[r2SCAN] Rh_i in amorphous Al₂SiO₅, q = 0, cell-to-cell mean (remark: not checked against measurements; a learned potential made the glass): activation barrier for moving 10 Å from the ground-state site = 1.97 eV
[DD-RSH-CAM] rhombohedral BaTiO3 (space group R3m), Ru on Ba's site (remark: not converged with the cell's size; less sure for a partly filled d or f shell; the carriers may be the host's own; a charge may not be stable): (−/3−) thermodynamic transition level above the valence band edge = 4.35 eV, (−/3−) thermodynamic transition level below the conduction band edge = 0.84 eV
[optB88-vdW//rev-vdW-DF2] SiBr₂I* → SiBrI* + Br* on the Si/Ti-terminated C54-TiSi₂(131) surface (lattice parameters a < b < c) (remark: not checked against measurements; a bond is so stretched that an adsorbate may be little more than its pieces): reaction energy with each species adsorbed separately = -1.20 eV
[RPBE//r2SCAN+rVV10] MgF2(110), ligand transfer F* + AlCl2(CH3) → Cl* + AlFCl(CH3), which hands Cl to a top Mg atom (originally bonded to 5 F), 1.58 nm² cell (remark: not checked against measurements; the ligand ends on another atom): energy of the separated products relative to the most strongly bound state found = 1.24 eV